r2SCAN+rVV10 run on orthorhombic Ba₂TiS₄(100) (Pnma), S (out of BaS) termination above Ba (out of BaS), Ba, 2 S, S, Ti, Ti, S, 2 S, Ba, BaS, BaS and Ba finished: E_surf = 0.7 J m-2